monoclinic Na3Cu2FeO6 [C2/m], temperature: 300, grain: 50; Boltzmann equation in the hybrid HSE06; avg. phonon linewidth/frequency (300 K, BTE, HSE06) 3.84 %; relative weight of the Wigner coherence term in κ_lat at room temperature (BTE with the HSE06 hybrid functional) 11.24 %
rhombohedral Mn2CrSbO6 [R3], temperature: 300; Boltzmann equation in the hybrid HSE06; avg. phonon linewidth/frequency (300 K, BTE, HSE06) 1.68 %; relative weight of the Wigner coherence term in κ_lat at room temperature (BTE with the HSE06 hybrid functional) 2.87 %
orthorhombic Cr2SnSeO8 [Cmmm], temperature: 300; Boltzmann equation in the hybrid HSE06; avg. phonon linewidth/frequency (300 K, BTE, HSE06) 0.80 %; relative weight of the Wigner coherence term in κ_lat at room temperature (BTE with the HSE06 hybrid functional) 1.00 %
monoclinic CdRuO4 [P2/c], temperature: 300; Boltzmann equation in the hybrid HSE06; avg. phonon linewidth/frequency (300 K, BTE, HSE06) 2.68 %; relative weight of the Wigner coherence term in κ_lat at room temperature (BTE with the HSE06 hybrid functional) 10.24 %
tetragonal MnIrO4 [I41md], temperature: 300; Boltzmann equation in the hybrid HSE06; avg. phonon linewidth/frequency (300 K, BTE, HSE06) 0.49 %; relative weight of the Wigner coherence term in κ_lat at room temperature (BTE with the HSE06 hybrid functional) 0.49 %
trigonal NiAsO3 [P-31m], temperature: 300; Boltzmann equation in the hybrid HSE06; avg. phonon linewidth/frequency (300 K, BTE, HSE06) 1.50 %; relative weight of the Wigner coherence term in κ_lat at room temperature (BTE with the HSE06 hybrid functional) 1.00 %
monoclinic HfVO4 [P2/c], temperature: 300; Boltzmann equation in the hybrid HSE06; avg. phonon linewidth/frequency (300 K, BTE, HSE06) 1.94 %; relative weight of the Wigner coherence term in κ_lat at room temperature (BTE with the HSE06 hybrid functional) 5.29 %
tetragonal Cd4OF6 [P42/nmc], temperature: 300; Boltzmann equation in the hybrid HSE06; avg. phonon linewidth/frequency (300 K, BTE, HSE06) 8.01 %
orthorhombic MgFeGaO4 [Imma], temperature: 300; Boltzmann equation in the hybrid HSE06; avg. phonon linewidth/frequency (300 K, BTE, HSE06) 1.81 %; relative weight of the Wigner coherence term in κ_lat at room temperature (BTE with the HSE06 hybrid functional) 2.80 %
silinaite (NaLiSi2O5·2H2O); Boltzmann equation in the hybrid HSE06; avg. phonon linewidth/frequency (300 K, BTE, HSE06) 8.78 %
triclinic Sr6YMn(BO3)6 [P-1], temperature: 300; Boltzmann equation in the hybrid HSE06; avg. phonon linewidth/frequency (300 K, BTE, HSE06) 3.29 %; relative weight of the Wigner coherence term in κ_lat at room temperature (BTE with the HSE06 hybrid functional) 26.86 %
rhombohedral La2SnTe [R-3m], temperature: 300; Boltzmann equation in the hybrid HSE06; avg. phonon linewidth/frequency (300 K, BTE, HSE06) 0.51 %; relative weight of the Wigner coherence term in κ_lat at room temperature (BTE with the HSE06 hybrid functional) 0.72 %
elpasolite K2NaCuF6, temperature: 300; Boltzmann equation in the hybrid HSE06; avg. phonon linewidth/frequency (300 K, BTE, HSE06) 23.07 %
cubic sodium telluride [Fm-3m], temperature: 300; Boltzmann equation in the hybrid HSE06; avg. phonon linewidth/frequency (300 K, BTE, HSE06) 2.45 %
rutile manganese(II) fluoride, temperature: 300; Boltzmann equation in the hybrid HSE06; avg. phonon linewidth/frequency (300 K, BTE, HSE06) 3.25 %; relative weight of the Wigner coherence term in κ_lat at room temperature (BTE with the HSE06 hybrid functional) 5.19 %
CuMg2V2O8 [P21/c], temperature: 300; Boltzmann equation in the hybrid HSE06; avg. phonon linewidth/frequency (300 K, BTE, HSE06) 1.87 %; relative weight of the Wigner coherence term in κ_lat at room temperature (BTE with the HSE06 hybrid functional) 9.69 %